Simulation summary

DFT-PBEsol run on Ti3MnO8 [Cm] finished: net spin moment = 0.25 Bohr magnetons per atom
DFT-r2SCAN run on Hf5MnRh4 [P4/mmm], (110) surface plane, 9.0 Å thin film finished: net spin moment = 0.27 Bohr magnetons per atom
DFT-PBEsol run on Mn3Pd7 [C2/m], (100) surface, 6.8 Å film (remark: not the ground state) finished: net spin moment = 1.42 Bohr magnetons per atom
DFT-r2SCAN run on MnGaGe [I4/mmm], (100) surface plane, 7.8 Å thin film finished: net spin moment = 1.16 Bohr magnetons per atom